Simulation summary

HSE06-D3(BJ) predicts that the band of the O-H stretch of weakly hydrogen-bonded OH bonded to Hf and Si (one mode per cell) at the reacting site before the step (O)2HfCl2* + H2O → (O)2HfCl(OH)* + HCl (earlier: HfCl4 binds at O-H and loses Cl as HCl, then the grafted group loses Cl as HCl to another O-H) on amorphous SiO$_{2}$ with 4.1 OH/nm² (A$_{cell}$ = 1.5 nm²) (remark: such values missed their lab check in r2SCAN+rVV10; one small patch, and a learned potential made the glass) has a harmonic frequency of 3718 cm-1.
RPBE predicts that a N$_\text{S}$-P$_\text{S}$ pair in molybdenite (MoS$_{2}$) [P6$_{3}$/mmc] (2H polytype, at the measured lattice, charge 0, C3v symmetry, local vibrational mode: the highest of 2, 2-fold degenerate) (remark: the structure may be metastable in r2SCAN) has a harmonic vibrational frequency of 642 cm-1.
r²SCAN+rVV10 gives a gain peak (mostly the antisymmetric N-H stretch of hydrogen-bonded NH2 bonded to Si) in the infrared difference spectrum (after less before, reacting groups only, field normal to the surface, 20 cm-1 line width) of the step N-H* + SiMe3(NMe2) → N-SiMe3* + HNMe2 on β-Si$_{3}$N$_{4}$(10$\bar{1}$0) with surface densities of 4.5 nm⁻² for NH$_{2}$ and 4.5 nm⁻² for NH (A$_{cell}$ = 1.3 nm²) (remark: such values missed their lab check in r2SCAN+rVV10; the product may have lower forms) a harmonic frequency of 3553 cm-1.
PBEsol gives the band of the bend of OH bonded to two Hf (the 2nd highest in wavenumber of 3 such; 3 modes per cell) at the reacting site after the step O-H* + O-MoO2Cl* → (O)2MoO2* + HCl (earlier: MoO2Cl2 binds at O-H and loses Cl as HCl) on hydroxylated monoclinic HfO$_{2}$(001) slab carrying 7.6 bridging OH groups per square nanometer (A$_{cell}$ = 1.1 nm²) (remark: such values missed their lab check in r2SCAN+rVV10; the product may have lower forms) a harmonic freq. (intensity-weighted avg.) of 814 cm-1.